formula & system & functional & remark & non-dissociative adsorption energy (negative if bound) [eV] \\
\hline
bare W(110) & ZrCl4 adsorbed on a full inhibitor layer of (dimethylamino)trimethylsilane (bound by SiMe3(NMe2) → SiC5H14N* + ½ H2; 2.0 per nm²), less one molecule per cell,, 1.48 nm² cell & optB88-vdW//r²SCAN+rVV10 & not checked against measurements & -3.62 \\
clean (100)-oriented TiN surface & tricarbonyl(1,3-cyclohexadiene)ruthenium adsorbed on a full inhibitor layer of butanethiol (bound by BuSH → C4H9S* + ½ H2; 5.6 per nm²), less one molecule per cell,, 1.78 nm² supercell & rev-vdW-DF2//r²SCAN+rVV10 & not checked against measurements; the reference layer relaxed to a lower form & -0.44 \\
amorphous SiO2 with 4.1 OH per 100 Å² of surface & tricarbonyl(cycloheptatriene)molybdenum adsorbed on a full inhibitor layer of (dimethylamino)trimethylsilane (bound by SiMe3(NMe2) + H* → SiC3H9* + C2H7N; 2.8 per nm²), less one molecule per cell,, 1.45 nm² supercell & optB88-vdW//r²SCAN+rVV10 & not checked against measurements; one patch of a glass that a learned potential made; the slab has a lower form & -1.00 \\
bare Ru(0001) & dicarbonyl(cyclopentadienyl)cobalt adsorbed on a full inhibitor layer of aniline (bound by aniline → C6H6N* + ½ H2; 1.9 per nm²), 1.57 nm² cell & r²SCAN+rVV10 & not checked against measurements & -3.33 \\
bare copper(111) & tetrakis(ethylmethylamido)hafnium adsorbed on a full inhibitor layer of ethanol (bound by EtOH → C2H5O* + ½ H2; 4.7 per nm²), 1.48 nm² supercell & rev-vdW-DF2//r²SCAN+rVV10 & not checked against measurements & -0.63 \\
bare molybdenum(110) & trimethylindium adsorbed on a full inhibitor layer of aniline (bound by aniline → C6H6N* + ½ H2; 2.6 per nm²), less one molecule per cell,, 1.54 nm² supercell & rev-vdW-DF2//r²SCAN+rVV10 & not checked against measurements & -1.87 \\
amorphous Si2N2O functionalized with NH2 at 1.7/nm², OH at 3.4/nm² and NH at 3.4/nm² & (cyclopentadienyl)tris(dimethylamido)hafnium adsorbed, 1.18 nm² supercell & rev-vdW-DF2//r²SCAN+rVV10 & not checked against measurements; one patch of a glass that a learned potential made; the slab has a lower form & -0.87 \\
bare cubic TaN(100), distorted & Mo(CO)6 adsorbed, 1.54 nm² supercell & r²SCAN+rVV10 & not checked against measurements; a structure isn't fully relaxed; the ideal slab's distortion is peculiar to this cell & -3.62 \\
amorphous Al2O3 with 7.2 OH per 100 Å² of surface & WCl5 adsorbed on a full inhibitor layer of bis(dimethylamino)dimethylsilane (bound by SiMe2(NMe2)2 + H* → SiC4H12N* + C2H7N; 1.8 per nm²), less one molecule per cell,, 1.11 nm² supercell & r²SCAN+rVV10 & not checked against measurements; includes a rearrangement of the surface; one patch of a glass that a learned potential made; the slab has a lower form & -1.95 \\
amorphous Si3N4 with 4.3 NH2 and 4.3 NH per nm² & tetrakis(dimethylamido)hafnium adsorbed, 1.16 nm² cell & HSE06-D3(BJ)//r²SCAN+rVV10 & not checked against measurements; one patch of a glass that a learned potential made; the adsorbed molecule has a nearly broken bond; the slab has a lower form & -1.34 \\
bare Si0.5Ge0.5(100), with buckled dimers (p(2×2)) & Si2H6 adsorbed, 1.22 nm² cell & HSE06-D3(BJ)//r²SCAN+rVV10 & not checked against measurements; one random arrangement of the alloy & -0.82 \\
wurtzite CoO(0001) with 5.7 bridging OH per nm² (a model of native cobalt oxide) & tricarbonyl(trimethylenemethane)ruthenium adsorbed on a full inhibitor layer of acetylacetone (enol) (bound by Hacac + OH* → C5H7O2* + H2O; 2.8 per nm²), 1.40 nm² supercell & HSE06-D3(BJ)//r²SCAN+rVV10 & not checked against measurements & -0.53 \\
monoclinic ZrO2(-111), hydroxylated (4.5 bridging OH per nm²) & MoO2Cl2 adsorbed on a full inhibitor layer of (dimethylamino)trimethylsilane (bound by SiMe3(NMe2) + H* → SiC3H9* + C2H7N; 3.0 per nm²), 1.33 nm² supercell & ωB97M-V//r²SCAN+rVV10 & not checked against measurements & -0.31 \\
Ge(100) (2×1) reconstructed surface with every dimer atom capped by one H & GeCl4 adsorbed, 1.28 nm² supercell & r²SCAN+rVV10 & not checked against measurements & -0.37 \\
amorphous HfO2 with 6.7 OH per 100 Å² of surface & HfCl4 adsorbed on a full inhibitor layer of iodoethane (bound by EtI → C2H5* + I*; 1.7 per nm²), less one molecule per cell,, 1.19 nm² supercell & ωB97M-V//r²SCAN+rVV10 & not checked against measurements; includes a rearrangement of the surface; one patch of a glass that a learned potential made & -2.66 \\
amorphous MoO3 surface bearing 4.1 OH groups per square nanometer, a model of the native oxide on Mo metal & MoO2Cl2 adsorbed on a full inhibitor layer of 3-hexyne (bound by hexyne + H* → C6H11*; 2.7 per nm²), 1.46 nm² supercell & r²SCAN+rVV10 & not checked against measurements; one patch of a glass that a learned potential made & -0.73 \\
Si(100) (2×1) reconstructed surface with every dimer atom capped by one H & AsH3 adsorbed, 1.18 nm² supercell & optB88-vdW//r²SCAN+rVV10 & not checked against measurements & -0.26 \\
bare (001) face of TiSi2 in the C54 structure (Strukturbericht notation) & tetrakis(dimethylamido)hafnium adsorbed on a full inhibitor layer of butanethiol (bound by BuSH → C4H9S* + H*; 5.1 per nm²), less one molecule per cell,, 1.57 nm² supercell & r²SCAN+rVV10 & not checked against measurements; includes a rearrangement of the surface; the slab has a lower form & -0.69 \\
amorphous TiO2 with 4.1 OH per 100 Å² of surface & tricarbonyl(trimethylenemethane)ruthenium adsorbed on a full inhibitor layer of pyridine (bound by pyridine + H* → C5H6N*; 1.4 per nm²), less one molecule per cell,, 1.46 nm² supercell & optB88-vdW//r²SCAN+rVV10 & not checked against measurements; one patch of a glass that a learned potential made & -0.81 \\
4H-SiC(0001) slab with every top-layer silicon atom terminated by one OH group & tricarbonyl(trimethylenemethane)ruthenium adsorbed, 0.98 nm² supercell & rev-vdW-DF2//r²SCAN+rVV10 & not checked against measurements; on the hexagonally stacked one of this polytype's two terraces & -0.39 \\
amorphous Ta2O5 with 4.7 OH per 100 Å² of surface & tricarbonyl(trimethylenemethane)ruthenium adsorbed on a full inhibitor layer of trimethoxy(propyl)silane (bound by Si(nPr)(OMe)3 + H* → SiC5H13O2* + CH4O; 1.6 per nm²), less one molecule per cell,, 1.27 nm² supercell & r²SCAN+rVV10 & not checked against measurements; one patch of a glass that a learned potential made; the slab has a lower form & -0.71 \\
W native oxide, modeled as a-WO3 with 4.1 OH/nm² & MoO2Cl2 adsorbed on a full inhibitor layer of butanethiol (bound by BuSH + OH* → C4H9S* + H2O; 4.1 per nm²), less one molecule per cell,, 1.46 nm² supercell & rev-vdW-DF2//r²SCAN+rVV10 & not checked against measurements; includes a rearrangement of the surface; one patch of a glass that a learned potential made & -0.74 \\